First-principles data

amorphous indium gallium zinc oxide with an atomic ratio of In:Ga:Zn = 4:2:3, O atom (bonded to 1 In, 1 Ga and 1 Zn; 3.55 Å from the defect) at interstitial H (charge -1; as H on metal; nearest metals In at 1.7 Å, In at 2.4 Å, In at 3.1 Å, Zn at 3.3 Å and Zn at 3.6 Å)
functional: LAK on r²SCAN geometries
remark: such values missed their lab check; a learned potential made the glass; usually not the lowest form at this charge
C_Q(¹⁷O): 4.28 MHz

bare Mo(110) surface, reaction Me* + H* → CH4 (ligand's removal by adsorbed hydrogen; following CH4 → Me* + H*), surface supercell of 1.12 nm²
functional: r²SCAN+rVV10
ΔE_ZPE of activation: -0.02 eV
zero-point vibrational contribution to the energy of reaction to the separated products: 0.12 eV

amorphous MoO₃ surface bearing 4.1 OH groups per square nanometer, a model of the native oxide on Mo metal, reaction C3H9OSi* + H2 → C3H10OSi + H* at a full inhibitor layer of (dimethylamino)trimethylsilane (bound by SiMe3(NMe2) + H* → SiC3H9* + C2H7N; 2.7 per nm²), supercell area of 1.46 nm²
functional: r²SCAN+rVV10
remark: one patch of a glass that a learned potential made
r(H–Mo) for the bond formed, product structure: 1.70 Å

Ni in place of one Si atom in the top plane of the Co/Si-terminated CoSi(100) surface
functional: BEEF-vdW on rescaled rev-vdW-DF2 geometries
remark: the same calculation in rev-vdW-DF2 missed its lab check on pure metals; the clean slab may be magnetic; magnetic, but relaxed without spin
substitution energy E_sub (Ni from FM bulk Ni, Si to bulk Si): 1.62 eV

amorphous Si3N4 with 4.3 NH2 and 4.3 NH per nm², reaction N-H* + MoO2Cl2 → N-MoO2Cl* + HCl at a full inhibitor layer of hexafluoroacetylacetone (enol) (bound by Hhfac + NH2* → C5HO2F6* + NH3; 1.7 per nm²), less one molecule per cell,, 1.16 nm² cell, gas at 10 Pa
functional: transition-state theory on optB88-vdW//r²SCAN+rVV10
remark: not checked against measurements; from a constrained structure, not a true saddle; its edge-sharing tetrahedra may be unusually reactive; one patch of a glass that a learned potential made; the slab has a lower form; with estimated vibrations
Arrhenius activation energy referenced to the adsorbed state at 400 °C: 1.05 eV
log10(k/s⁻¹) from the adsorbed state at 400 °C: 5.4
log10 of the reaction probability at 400 °C: -3.9

MoO₂Cl₂* dissociation to MoO₂Cl* + Cl* over Cl-precovered (4.8 nm⁻²), Si-terminated tetragonal MoSi₂(112), A = 1.24 nm²
functional: r²SCAN+rVV10//rev-vdW-DF2
remark: the same calculation in rev-vdW-DF2 missed its lab check on clean surfaces' barriers; the surface itself rearranges; the layer rearranges into a higher form than its reference, and a lower one may exist
activation energy (Ea) relative to the adsorbed reactant state: 0.00 eV
ETS − E(gas-phase reactant): -1.81 eV
transition-state energy relative to that on the clean surface, both referenced to the gas phase: 1.46 eV

gaseous Se(OEt)2
functional: PBE0-D3(BJ)
total dipole moment: 0.85 D
HOMO energy level: -6.29 eV
calculated HOMO–LUMO gap: 5.57 eV
ZPVE: 370.1 kJ/mol
entropy at 298 K and standard pressure: 408 J/(mol K)
wavenumber of the strongest IR-active mode in the harmonic approximation: 1069 cm-1

wurtzite BeO, Cu_Be center
functional: HSE06 hybrid DFT
remark: a charge may not be stable; this method missed its lab check
lowest thermodynamically stable charge state: -3 e

argutite (GeO₂), Al_Ge center, charge state -1, free-carrier scattering neglected, defect concentration 1 × 10²⁰ cm⁻³, directionally averaged
functional: HSE06 (partly with r²SCAN force constants) + T-matrix and Boltzmann transport
remark: the same calculation in r2SCAN missed its lab check on dopants that give free carriers
lattice thermal conductivity at 300 K with defect scattering from the mass difference only: 49.4 W/m-K

β-Ga₂O₃, W_Ga center, most stable geometry for each charge state
functional: HSE06 hybrid DFT
remark: not checked against measurements
relaxation volume for q = +2, EF at the VBM: 4.9 Å3
Ω_rel for q = +2 with EF at the conduction-band minimum: 19.8 Å3

RhCl(CO) adsorbed on Rh(111) precovered with 4.0 I per nm², 1.01 nm² cell
functional: rev-vdW-DF2
remark: this method missed its lab check on clean surfaces
formation energy E_f with respect to solid rhodium and gaseous CH₄, H₂O, HCl and H₂: 0.70 eV
adsorption energy penalty vs. the clean surface (positive = weaker binding): 0.28 eV

phosphorus incorporated at one Al lattice site 2.9 Å beneath the NiAl(100) surface (Al-terminated)
functional: RPBE on rescaled rev-vdW-DF2 geometries
remark: the same calculation in rev-vdW-DF2 missed its lab check on pure metals; the clean slab may be magnetic
ΔE_sub (P from PH₃(g) − 3/2 H₂(g), Al to Al(s)): 1.45 eV